DFT results

Calculations on Co5Ni in P4/mmm, No. 123 with r²SCAN-L (remark: doubtful: it includes the strain energy of another functional's geometry) yield a formation energy of 0.01 eV/atom.
With rSCAN, we obtain for AgTaWMo in Pmmm, No. 47 a formation energy of 0.40 eV/atom.
With DFT-PBEsol, we obtain for AgNi2Au2Sn in Imm2 a formation energy of 0.06 eV/atom.
With DFT-PBEsol, we obtain for In2PBi in I-42d a formation energy of -0.04 eV/atom.
Calculations on Cd3Zn5S5Se3 in P3m1, No. 156 with DFT (LDA) yield a formation energy of -0.71 eV/atom.
Calculations on MoAs2 in C2/m (started as C2/m) with MS0 (remark: doubtful: it includes the strain energy of another functional's geometry) yield a formation energy of -0.29 eV/atom.
With AM05, we obtain for CuAl2-type In2Cu a formation energy of -0.02 eV/atom.
Calculations on Cd3Se2Te in C2, No. 5 with PET-OMat-S+D3(BJ) (machine-learned potential) yield a formation energy of -0.43 eV/atom.
With DFT (LDA), we obtain for YGaSi2O7 in C2, No. 5 a formation energy of -3.15 eV/atom.
Calculations on ordered GaAs0.2Sb0.8 in Cm, No. 8 with r²SCAN+SOC (remark: doubtful: it includes the strain energy of another functional's geometry) yield a formation energy of -0.26 eV/atom.
Calculations on ordered Mg3In0.5Al0.5 in P4/mmm, No. 123 with optB88-vdW yield a formation energy of -0.05 eV/atom.
Calculations on K2TlIn3Br6 in C2, No. 5 with revTPSS (remark: doubtful: it includes the strain energy of another functional's geometry) yield a formation energy of -1.07 eV/atom.
With HSE06+D3(BJ), we obtain for Cu2SnGeO6 in Pmm2, No. 25 (remark: not the ground state) a formation energy of -1.18 eV/atom.
With mBEEF, we obtain for LaYCu2Ga6 in Amm2, No. 38 (remark: doubtful: it includes the strain energy of another functional's geometry) a formation energy of -0.61 eV/atom.
With DFT-PBEsol, we obtain for HfSnSe4 in Cmmm, No. 65 a formation energy of -0.66 eV/atom.
Calculations on Si2Al3 in R-3m, No. 166 with r²SCAN-L (remark: doubtful: it includes the strain energy of another functional's geometry) yield a formation energy of 0.30 eV/atom.